Computed values

Compound & Symmetry & Case & Method & Remark & Result \\
\hline
Os2Zr & P63/mmc, no. 194 & r²SCAN geometry & PBEsol + Boltzmann transport with a constant relaxation time & the same calculation in r2SCAN missed its lab check on Hall coefficients for a constant mean free path & ordinary low-field Hall coefficient RH for B ∥ a at 295 K (negative for electrons) 2.43 ×10⁻¹⁰ m³/C; low-field ordinary RH (295 K, H ∥ c) -5.90 ×10⁻¹⁰ m³/C; direction-averaged ordinary low-field Hall coefficient RH at 295 K (negative for electrons) -0.348 ×10⁻¹⁰ m³/C \\
AlPdY & Pnma, no. 62 & r2SCAN-optimized geometry with lattice parameters b < a < c & HSE06 + Boltzmann transport with a constant relaxation time & the same calculation in r2SCAN missed its lab check on Hall coefficients for a constant mean free path; a component's sign depends on the scattering that is assumed & ordinary low-field Hall coefficient RH for B ∥ a at 295 K (negative for electrons) 1.07 ×10⁻¹⁰ m³/C; low-field ordinary Hall constant at 295 K for a field applied along the b direction (positive if hole-like) -8.25 ×10⁻¹⁰ m³/C; low-field ordinary RH (295 K, H ∥ c) 3.84 ×10⁻¹⁰ m³/C; direction-averaged ordinary low-field Hall coefficient RH at 295 K (negative for electrons) -1.11 ×10⁻¹⁰ m³/C \\